Within PET-OMAD-S (machine-learned potential), a Ti2CN(010) slab (#65) (t_film = 4.2 Å) is found to have a specific surface energy of 1.8 J/m2.
a CsNiCl3-type CsCdBr3(10-10) slab (t_film = 6.6 Å) was studied in PET-MAD-S 1.6 (machine-learned potential), where its specific surface energy equals 0.1 J/m2.
Within PET-OMat-S (machine-learned potential), the (010) surface of PtNiCu2 (C2/m) (3.9 Å film) is found to have a specific surface energy of 2.0 J/m2.
a CsCl-type LaHg(110) slab (t_film = 8.3 Å) was studied in PBE, where its specific surface energy equals 0.7 J/m2.